Simulation summary

Formula	Space group	Case	Functional	Result
LaIr3B2	P6/mmm	-	r²SCAN	colour CIELAB (L*) 78; colour CIELAB (a*) -1; colour CIELAB (b*) 9; colour CIELAB (C*) 9
Rb2ThPaTe4	P2/m	-	r²SCAN+rVV10	volume 37.4 Å³ per atom
Ba3NpF10	Cmcm	237Np Mössbauer spectrum	r²SCAN	isomer shift against NpAl2 (Np) -6 mm/s
PdCuAgAu	P4mm	-	r²SCAN	mean Bader charge (Pd) -0.22 e; mean Bader charge (Cu) 0.32 e; mean Bader charge (Ag) 0.16 e; mean Bader charge (Au) -0.26 e
AcCuOS	P4/nmm	-	r²SCAN shifted to the HSE06 gap	refractive index at long wavelengths 2.41; electronic permittivity 5.82; refractive index at 589 nm 2.53; birefringence at long wavelengths 0.117; birefringence at 589 nm 0.163; Abbe number 14
ErHg	Pm-3m	-	r²SCAN	interband ε2 (3 eV) 13; interband ε2 (5 eV) 4.7
PbFeIn2O6	R3	-	r²SCAN+U	states at the Fermi level 0.14 per eV per atom
LaAg7Ga5	Imm2	-	r²SCAN	plasma frequency 3.99 eV; rms Fermi velocity 6.02 ×10⁵ m/s; resistivity times mean free path 20.7 ×10⁻¹⁶ Ω m²; lowest plasma frequency 3.73 eV; highest plasma frequency 4.39 eV; resistivity times mean free path along best axis 18.3 ×10⁻¹⁶ Ω m²
ZrCr3	R-3m	-	r²SCAN	mean Bader basin volume (Zr) 16.7 Å³; mean Bader basin volume (Cr) 16.2 Å³
NiCuAl	Cmcm	-	r²SCAN	wavelength (dip in reflectance) 450 nm; reflectance (dip in reflectance) 33 %
ordered Na1.5Li0.5TiO3	C2/m	-	r²SCAN	mean Bader basin volume (Na) 7.5 Å³; mean Bader basin volume (Li) 3.0 Å³; mean Bader basin volume (Ti) 6.8 Å³; mean Bader basin volume (O) 14.1 Å³
ordered MgSe0.75S0.25	R3m	-	r²SCAN+rVV10	gap slope with pressure 82.1 meV/GPa; theoretical gap slope with log volume -4.36 eV; theoretical least direct gap slope with log volume -4.36 eV; hydrostatic bulk modulus 53.0 GPa